Computed values

Compound	System	Method	Computed band gap [eV]
double perovskite La2MgTiO6	r2SCAN-optimized structure	G₀W₀@r2SCAN, plus r2SCAN's shift by spin-orbit coupling	5.21